Computed values

3C-CSi, Ni on the Si site, 3C polytype, charge +1, spin 1/2, about C3v symmetry, nucleus: Si with 4 C at 1.87 to 1.91 Å, 3.08 Å from the atom with the most spin, mean of 6 alike by HSE06 (remark: the isotropic part lacks core polarization) => isotropic ²⁹Si hyperfine coupling a -5.04 MHz, axial ²⁹Si hyperfine coupling b (A∥ = a + 2b) -0.30 MHz
diamond cubic Si in Fd-3m, vacancy of Si next to interstitial Li, charge +1, spin 1, about C3v symmetry, nucleus: Si with 3 Si at 2.32 to 2.35 Å and 1 Li at 2.48 Å, with the most spin, mean of 3 alike by PBEsol on HSE06 geometries (remark: the isotropic part lacks core polarization) => isotropic ²⁹Si hyperfine coupling a -34.0 MHz, axial ²⁹Si hyperfine coupling b (A∥ = a + 2b) -16.1 MHz